Simulation summary

| formula | system | functional | remark | (+1/0) charge transition level above the a-Al2O3 VBM [eV] |
|---|---|---|---|---|
| interstitial oxygen near the interface between amorphous Al2O3 and the underlying amorphous SiO2 | 2.0 Å into the amorphous Al2O3 from interface 1, bonded to 1 Al + 1 O at charge +1, bonded to 3 Al at charge -2 | TASK | one site in one model; one charge is only metastable; the glass itself may hold the carrier; includes a wider rearrangement of the stack; not converged with the cell's size; the same calculation in HSE06 missed its lab check | -0.19 |